Computed values

* P on Si's site with added H near the interface of HfO2/SiO2 on Si0.75Ge0.25(001) strained to Si, Si$_{0.75}$Ge$_{0.25}$ side, 3.1 Å from interface 1, i.e. the upper (001) face of Si$_{0.75}$Ge$_{0.25}$ meeting SiO$_{2}$: TASK (remark: one site in one model; shallow levels aren't counted; the passivant doesn't stay bonded at the defect) stable charge state across the Si$_{0.75}$Ge$_{0.25}$ band gap 0.00 e
* the reaction Zn(C2H5)F* → Zn(C2H5)* + F* on W(110): harmonic transition-state theory on rev-vdW-DF2 (remark: this method missed its lab check on barriers; an adsorbate has partly split; no saddle, as the path falls straight to the products) log10(k$_{f}$/s⁻¹) at 200 °C 12.4, log10(k$_{f}$/s⁻¹) at 300 °C 12.3, log10(k$_{f}$/s⁻¹) at 400 °C 12.3
* the gas-phase silylation Ti(N(CH3)2)2Cl2 + SiH4 → Ti(N(CH3)2)(SiH3)Cl2 + HN(CH3)2: transition-state theory with Eckart tunneling on PW6B95-D3(BJ)//ωB97X-D3(BJ) (remark: not checked against measurements) log10 rate constant (cm3 molecule-1 s-1, 100 °C, high-P limit) -33.0, log10 rate constant (cm3 molecule-1 s-1, 200 °C, high-P limit) -29.0, log10 rate constant (cm3 molecule-1 s-1, 300 °C, high-P limit) -26.3, log10 rate constant (cm3 molecule-1 s-1, 400 °C, high-P limit) -24.3
* polar orthorhombic (Pca21) HfO2 with Al on 12.5% of the cation sites and compensating vacancies on 3.12% of the O sites, (001) film at +2% biaxial strain, one quasi-random Hf28Al4O62 cell, single domain, axis 1 the long one and 3 along the polarization as counted from fluorite: DFT (PBEsol) (remark: not checked against measurements; a more distorted form of the stress-free polar phase is lower) stiffness matrix element C44 75 GPa, stiffness matrix element C55 17 GPa, stiffness matrix element C66 65 GPa
* monoclinic ZrO$_{2}$, substitutional As impurity at the O site, charge -1, on the O site with 3 Zr at 2.05 to 2.16 Å, atom: Zr with 6 O at 2.07 to 2.35 Å and 1 As at 2.47 Å, 2.5 Å from the defect: PBEsol ΔSCF on r2SCAN geometries (remark: such values missed their lab check, which had only other elements) E$_{B}$(Zr 3d) − E$_{B}$(Zr 3d, perfect crystal) -1.08 eV
* reaction in water with HCl and Si(NH$_{2}$)$_{3}$(N(SiH$_{3}$)$_{2}$) as reactants and SiCl(NH$_{2}$)$_{3}$ and SiH$_{3}$(NHSiH$_{3}$) as products, in pure water, 1 M undissociated molecules, continuum solvation only: PBE0-D3(BJ)/SMD//B3LYP-D4 (remark: checked against only a few measurements) Δ$_{r}$G(25 °C) -46.8 kJ mol⁻¹
* gaseous Mo(cod)(CO)3⁻, doublet, anion of: tricarbonyl(1,5-cyclooctadiene)molybdenum: ωB97X-D3(BJ) E$_{ZPE}$ 5.627 eV
* the reaction Ti(NH2)I4* → TiI4* + NH2* on N/Ti-terminated TiN(100): harmonic transition-state theory on optB88-vdW//rev-vdW-DF2 (remark: the same calculation in rev-vdW-DF2 missed its lab check on barriers) log10(k$_{f}$/s⁻¹) at 200 °C -3.3, log10(k$_{f}$/s⁻¹) at 300 °C 0.0, log10(k$_{f}$/s⁻¹) at 400 °C 2.3
* amorphous multicomponent oxide with In, Ga and Zn cations in a mole ratio of 2:1:2, In atom (bonded to 6 O at 2.08 to 2.24 Å), pristine structure from quench run 3: HSE06 on r2SCAN geometries (remark: such values missed their lab check, which had only other elements; a learned potential made the glass) ¹¹⁵In NMR quadrupolar coupling parameter C_Q -155 MHz
* a-InGaZnO$_{4}$ cooled at a rate of 270 × 10¹² K/s, O atom (neighbours Ga at 1.87 Å (which has 4 O), Ga at 1.94 Å (5 O), Zn at 1.99 Å (6 O), Ga at 2.17 Å (4 O); 2.43 Å from the defect) at interstitial H (charge -1; as H on metal; nearest metals Ga at 1.6 Å, Ga at 2.2 Å, In at 2.2 Å, Ga at 2.8 Å and Zn at 3.0 Å): LAK on r2SCAN geometries (remark: such values missed their lab check; a learned potential made the glass; usually not the lowest form at this charge) ¹⁷O quadrupole coupling constant (C_Q) -3.09 MHz, quadrupole asymmetry parameter η 0.82
* β-SiC, substitutional As impurity at the C site: DD-RSH-CAM As–Si nearest-neighbour bond length for charge +1 2.20 angstrom, off-center displacement of As (charge state +1) 0.00 angstrom
* bare Si(100), with buckled dimers (p(2×2)) versus amorphous Si2N2O with 1.7 NH2, 3.4 OH and 3.4 NH per nm², initial uptake of SiH4 with no inhibitor, precursor pressure at the surface 10 Pa: transition-state theory on r2SCAN+rVV10 (no better than guessing on published processes) (remark: this method missed its lab check on sticking probabilities; first steps on ideal surfaces, not a film's selectivity; one patch of a glass that a learned potential made; the slab has a lower form; this approach missed its lab check on selectivity) Δlog₁₀(uptake rate) at 400 °C (bare Si minus Si$_{2}$N$_{2}$O) 9.1, Δlog₁₀(uptake rate) at 500 °C (bare Si minus Si$_{2}$N$_{2}$O) 7.8, Δlog₁₀(uptake rate) at 600 °C (bare Si minus Si$_{2}$N$_{2}$O) 6.1
* Cu2O(100) with 5.6 bridging OH per nm² (a model of copper's native oxide), reaction Ru(EtCp)(dmpd) → C14H19Ru* + H* (by C-H scission; Ru(EtCp)(dmpd) = (2,4-dimethylpentadienyl)(ethylcyclopentadienyl)ruthenium), 1.43 nm² cell, gas at 10 Pa: transition-state theory on r2SCAN+rVV10 (remark: this method missed its lab check on sticking probabilities; crowded by its periodic images; with estimated vibrations) log10(A / s⁻¹) for the reaction from the adsorbed state at 250 °C 12.1, common logarithm of the forward reaction rate coefficient (per second, from the adsorbed state) at 250 °C -2.2
* atomic N adsorbed on a free monolayer of h-BN, coverage of 0.74 × 10¹⁴ cm⁻²: HSE06-D3//r2SCAN+rVV10 (remark: not checked against measurements) adsorption energy (negative if bound) -0.25 eV, binding energy relative to ½ N$_{2}$ (negative = more stable than ½ N$_{2}$) 4.65 eV
* gas-phase dissociative ionization e⁻ + Si(SiMe3)Cl3 → SiCl3⁺ + SiMe3 + 2 e⁻: r2SCAN-D4//ωB97X-D3(BJ) (remark: not checked against measurements) thermodynamic threshold (T = 0 K) 11.27 eV
* amorphous In-Ga-Zn oxide (In:Ga:Zn = 1:4:1), O atom (bonded to 1 In, 1 Ga and 2 Zn; 3.96 Å from the defect) at interstitial H (charge +1; as a hydroxyl; nearest metals Ga at 2.5 Å, Zn at 2.5 Å, In at 3.0 Å, Ga at 3.4 Å and In at 3.4 Å): DFT (r2SCAN) (remark: not checked against measurements; a learned potential made the glass; without the cell's charged background, about 0.2 eV higher per unit of positive charge; with the core hole its sign may differ) O 1s binding energy shift without final-state effects, relative to the O average in the defect-free film 0.51 eV, initial-state chemical shift of the O 1s XPS binding energy from the same atom's defect-free value 0.16 eV
* Ru(0001) (clean surface), reaction Ru(tmm)(CO)3 → Ru(tmm)(CO)2* + CO* (Ru(tmm)(CO)3 = tricarbonyl(trimethylenemethane)ruthenium) at a full inhibitor layer of benzotriazole (bound by benzotriazole → C6H5N3*; 1.9 per nm²), 1.57 nm² slab cell, gas phase at 10 Pa: transition-state theory on optB88-vdW//r2SCAN+rVV10 (remark: not checked against measurements; from a constrained structure, not a true saddle; the inhibitors move aside, over an unknown barrier; with estimated vibrations) common logarithm of the net per-site reaction rate in s⁻¹ at 150 °C, competition from other reactions ignored 4.2, common logarithm of the net per-site reaction rate in s⁻¹ at 250 °C, competition from other reactions ignored 4.2, common logarithm of the net per-site reaction rate in s⁻¹ at 350 °C, competition from other reactions ignored 4.1
* Al1 Ru1 (space group Pm$\bar{3}$m), vacancy-assisted Ni migration, replacing aluminum, with an aluminum-site vacancy as its partner: PBEsol on r2SCAN geometries (remark: the same calculation in r2SCAN missed its lab check; a lower, disordered structure isn't counted; an upper bound; the vacancy wasn't relaxed in its final electronic state) diffusion activation energy at constant vacancy concentration 3.17 eV
* the gas-phase ligand exchange CrO2Cl2 + BH3 → CrH(O)2Cl + BH2Cl: r2SCAN-D4//ωB97X-D3(BJ) (remark: not checked against measurements) relative enthalpy ΔH of the singlet TS in step 1 of 2 at 298 K (separated reactants as zero) -20.0 kJ mol⁻¹
* an isolated pair of neutral He and Nb atoms, lowest electronic state found, head-on collision, by centre-of-mass energy: scalar-relativistic ωB97M-V (remark: not checked against measurements) minimum interatomic separation R$_{min}$ in a collision at 1000 eV 0.2592 angstrom, minimum interatomic separation R$_{min}$ in a collision at 3000 eV 0.1461 angstrom
* Sr-doped polar orthorhombic HfO$_{2}$ (Pca2₁) with Sr on 3.12% of cation sites and charge-compensating vacancies on 1.56% of O sites, (001) film, in-plane biaxial strain 0%, a single quasi-random Hf$_{31}$SrO$_{63}$ configuration, best (lowest) unconstrained path found for reversing P in 32 f.u.: DFT (LDA) (remark: not checked against measurements) activation barrier for ferroelectric switching 35.3 meV per formula unit
* TaF$_{5}$ (g) + 5 Al(CH$_{3}$)$_{3}$ (g) = Ta (s) + 5 Al(CH$_{3}$)$_{2}$F (g) + 5 CH$_{3}$ (g): ωB97M-V with measured sublimation enthalpies (remark: this method missed its lab check) ΔH$_{rxn}$(298 K) 6.45 eV
* carbon outdiffusion at the molybdenum (110) surface, C areal density 1.8 nm⁻², from the energetically preferred site 2.15–4.3 Å below the surface to that in the top 2.15 Å: BEEF-vdW + harmonic transition-state theory on rescaled rev-vdW-DF2 geometries and vibrations log₁₀(k/s⁻¹) at 200 °C -2.5, log₁₀(k/s⁻¹) at 300 °C 0.3, log₁₀(k/s⁻¹) at 400 °C 2.2
* a-Al$_{2}$O$_{3}$ (7.2 OH/nm²), bis(ethylbenzene)molybdenum adsorbed on a full inhibitor layer of ethanol (bound by EtOH + OH* → C2H5O* + H2O; 5.4 per nm²), less one molecule per cell,, 1.11 nm² supercell: HSE06-D3(BJ)//r2SCAN+rVV10 (remark: not checked against measurements; crowded by its periodic images; one patch of a glass that a learned potential made; the slab has a lower form) molecular ΔE$_{ads}$ (negative for binding) -1.00 eV
* the gas-phase dissociation GeCl4(NMe3)⁻ (in loosely held pieces) → GeCl3(NMe3) + Cl⁻: ωB97M-V//ωB97X-D3(BJ) (remark: not checked against measurements) ΔE of dissociation at 0 K 1.69 eV
* amorphous SiO2 with 4.1 OH per nm², reaction O-H* + GaMe3 → O-GaMe2* + CH4 (first ligand exchange), 1.45 nm² cell: RPBE//r2SCAN+rVV10 (remark: not checked against measurements; one patch of a glass that a learned potential made) pre-reaction adsorption energy (negative = energetically favorable) 0.06 eV, reaction energy with reactants and products at infinite separation -1.25 eV, reaction energy from separated reactants to separated products at the most favorable site found -1.10 eV, ΔE (separated reactants → adsorbed products, before desorption) -1.13 eV, energy required to desorb the gaseous product -0.12 eV
* the gas-phase dissociative ionization e⁻ + Mo(CO)2(PF3) → Mo(CO)(PF3) + CO⁺ + 2 e⁻: B2GP-PLYP-D3(BJ)//ωB97X-D3(BJ) (remark: not checked against measurements; a ground state's spin is unsure) thermodynamic threshold (T = 0 K) 16.92 eV
* SrTiO$_{3}$ (perovskite, 4 f.u. cell, 1 La in place of Sr, 1 Al in place of Ti), lowest-energy configuration sampled, (001) thin film at +1% biaxial epitaxial strain, space group P1, a ≤ b in pseudocubic notation, monodomain at 0 K and constant strain: DFT (LDA) (remark: the same calculation in r2SCAN+rVV10 missed its lab check; for one orientation of the dopants; the cell is polar, so this may be a frozen ferroelectric's response; r2SCAN+rVV10 missed a lab check of how strain shifts anatase's soft mode; omits the quantum motion that keeps real SrTiO3 non-polar) change in out-of-plane polarization from 0 to 1 MV/cm, for the softer sign of the field 4.65 μC/cm², stored energy density U (E = 1 MV/cm, out of plane, softer polarity) 2.32 J/cm³
* gas-phase dissociative ionization e⁻ + HCOOMe → CH2OCHO + H⁺ + 2 e⁻, parent molecule: methyl formate: ωB97M-V//ωB97X-D3(BJ) thermodynamic threshold (T = 0 K) 17.65 eV
* reaction 3 Ir(CH2CHCH2)3(g) + 5 SiH3CH3(g) → Ir3Si5(s) + 9 CH3CHCH2(g) + 5/2 C2H4(g) + 11/2 H2(g): RPBE//rev-vdW-DF2 (remark: this method missed its lab check, putting depositions too far uphill) ΔE$_{elec}$ of reaction -8.31 eV, Gibbs free energy of reaction at 200 °C and 1 bar partial pressure of each gas -14.74 eV, Gibbs free energy of reaction at 300 °C and 1 bar partial pressure of each gas -16.05 eV, Gibbs free energy of reaction at 400 °C and 1 bar partial pressure of each gas -17.35 eV
* Pd2 Si2 Y1 (space group I4/mmm), single-crystalline, (101) top surface, in-plane current with I ⟂ [010], specularity parameter p = 0 at all surfaces: r2SCAN + a Boltzmann size-effect model (remark: not checked against measurements; its bulk resistivity comes from a calculation that missed its lab check) film resistivity ρ at t = 5 nm, T = 295 K 17.8 micro-ohm cm, film resistivity ρ at t = 10 nm, T = 295 K 14.0 micro-ohm cm, film resistivity ρ at t = 20 nm, T = 295 K 12.1 micro-ohm cm
* SiH$_{3}$N(CH$_{3}$)$_{2}$* decomposition to N(CH$_{3}$)$_{2}$* + SiH$_{3}$* on an Si-terminated IrSi(011) slab with axes labelled so that b < a < c: r2SCAN+rVV10//rev-vdW-DF2 (remark: not checked against measurements; a pose with a barely broken bond is lower) reaction energy with each species adsorbed separately -0.95 eV